First-principles data

| formula | symmetry | theory | result | expt. |
|---|---|---|---|---|
| triclinic Pr2SiO4(CN2) | P-1, triclinic | r2SCAN | stiffness coefficient c11 232 GPa; stiffness coefficient c12 74.0 GPa; stiffness coefficient c13 63.9 GPa; stiffness coefficient c22 203 GPa; stiffness coefficient c23 58.0 GPa; stiffness coefficient c33 197 GPa | - |
| monoclinic AgMo6Te6 | C2/m, monoclinic | r²SCAN+rVV10 | ρλ product along the least favorable axis 234 ×10⁻¹⁶ Ω m² | - |
| orthorhombic PbS | Pnma, orthorhombic | HSE06 | theoretical Eg (direct) 1.75 eV; theoretical Eg^SOC 1.32 eV; theoretical minimum direct band gap with spin-orbit coupling 1.32 eV | PbS (NaCl type, Fm-3m): band gap 0.42 eV (300 K, direct); PbS (rocksalt, Fm-3m): smallest direct gap 0.41 eV (300 K) |
| RbTlPbF4 | I4mm | r2SCAN | main component Vzz of the EFG tensor at Rb -2.34 ×10²¹ V/m²; EFG asymmetry parameter η at the Rb site 0.00; modulus of the rubidium nuclear quadrupole coupling e²Qq/h 7.55 MHz; highest-frequency Rb NQR line 3.78 MHz; main component Vzz of the EFG tensor at Tl -34.1 ×10²¹ V/m²; EFG asymmetry parameter η at the Tl site 0.00 | - |
| orthorhombic SrSn5Te7 | Cmcm, orthorhombic | r²SCAN+rVV10 | barycentre of the filled part of the Te 5p band referenced to the Fermi energy -2.55 eV | - |
| hexagonal YCo2 | P6/mmm, hexagonal | r2SCAN | largest sphere-integrated spin magnetisation 1.65 μB | - |
| orthorhombic TaCl2F2 | Immm, orthorhombic | r²SCAN+rVV10 | mh* along c 2.3 m0 | - |
| rhombohedral Ni4CuZn3 | R-3m, rhombohedral | r2SCAN | main component Vzz of the EFG tensor at Cu -0.35 ×10²¹ V/m²; EFG asymmetry parameter η at the Cu site 0.00; modulus of the copper nuclear quadrupole coupling e²Qq/h 1.88 MHz; highest-frequency Cu NQR line 0.941 MHz | - |
| Ca4Ga2Al | R-3m | r2SCAN | n(Ga 4s) per atom summed over filled states 1.6; barycentre of the filled part of the Ga 4s band referenced to the Fermi energy -5.82 eV; n(Ga 4p) per atom summed over filled states 3.3; barycentre of the filled part of the Ga 4p band referenced to the Fermi energy -1.17 eV; n(Al 3p) per atom summed over filled states 2.5; barycentre of the filled part of the Al 3p band referenced to the Fermi energy -1.73 eV | - |
| tetragonal La2TiRh4Ge3 | P-4m2, tetragonal | r2SCAN | free-carrier plasma energy without interband screening 2.83 eV; smallest principal value of unscreened ħω_p 1.79 eV; lowest bulk plasmon energy 14.75 eV; percentage of solar radiation absorbed by an opaque slab 47 %; visible light transmittance of a 10 nm film 23 %; width of the photon-energy range with hyperbolic dispersion 0.00 eV | - |
| Y3CrAl3Sn2 | P-62m | r2SCAN | V/N 22.3 Å3/atom | - |
| orthorhombic Tl3PaS4 | Cmmm, orthorhombic | HSE06 | theoretical Eg (direct) 1.56 eV; theoretical Eg^SOC 0.88 eV; theoretical minimum direct band gap with spin-orbit coupling 1.26 eV | - |
| orthorhombic Sr3Rh2Ga | Pnma, orthorhombic | r2SCAN | main component Vzz of the EFG tensor at Ga 10.0 ×10²¹ V/m²; EFG asymmetry parameter η at the Ga site 0.17; modulus of the gallium nuclear quadrupole coupling e²Qq/h 41.3 MHz; highest-frequency Ga NQR line 20.8 MHz | - |
| cubic Ba4YCu3O9 | Pm-3n, cubic | r2SCAN | interband imaginary permittivity ε″ at 0.5 eV 0.79; interband imaginary permittivity ε″ at 0.75 eV 0.26; interband imaginary permittivity ε″ at 1 eV 0.42; interband imaginary permittivity ε″ at 1.25 eV 0.89; interband imaginary permittivity ε″ at 1.5 eV 1.0; interband imaginary permittivity ε″ at 2 eV 0.78 | - |
| Ca2Cu3AgP4 | P-4m2 | r2SCAN | mean interband ε″ (800–2500 nm) 17 | - |
| PbN2Cl2 | C2/m | HSE06 | theoretical Eg (direct) 4.65 eV; theoretical Eg^SOC 3.49 eV; theoretical minimum direct band gap with spin-orbit coupling 4.15 eV | - |
| monoclinic Rb3Y2UTe6 | C2/m, monoclinic | HSE06 | theoretical band gap 1.38 eV | - |
| rhombohedral Tl4PbCdO8 | R3m, rhombohedral | HSE06 | theoretical band gap 0.25 eV | - |
| CdMn2SnCl8 | P2/m | r²SCAN+U+rVV10 | main component Vzz of the EFG tensor at Sn -1.89 ×10²¹ V/m²; EFG asymmetry parameter η at the Sn site 0.30 | - |
| monoclinic Gd4NCl5 | C2/m, monoclinic | r²SCAN shifted to the HSE06 gap | refractive index in the long-wavelength limit 4.32; optical permittivity ε_opt 18.6; 589 nm refractive index 2.56; birefringence Δn at long wavelengths 3.281; Δn(589 nm) 0.296; photon energy at which the direct absorption coefficient reaches 1 μm⁻¹ 0.48 eV | - |
| orthorhombic Mn5Ga2B2 | Cmce, orthorhombic | r2SCAN | partial DOS of Mn 3d states at EF per eV and Mn atom 0.44; partial DOS of Ga 4s states at EF per eV and Ga atom 0.026; partial DOS of Ga 4p states at EF per eV and Ga atom 0.14; partial DOS of B 2p states at EF per eV and B atom 0.090 | - |
| Rh2Pt9Ag | P4/mmm | r2SCAN | partial DOS of Rh 4d states at EF per eV and Rh atom 1.80; partial DOS of Pt 5d states at EF per eV and Pt atom 1.30; partial DOS of Ag 4d states at EF per eV and Ag atom 0.15 | - |
| monoclinic K2U3N6 | C2/m, monoclinic | r²SCAN shifted to the HSE06 gap | n(589 nm, E ⊥ ab) 2.02; real part of the refractive index for E ∥ b at 589 nm 2.64; na(589 nm) 2.68 | - |
| Ca5Ag2Sb | I4/mcm | r2SCAN | total spin magnetization with SOC 0.47 μB per formula unit | - |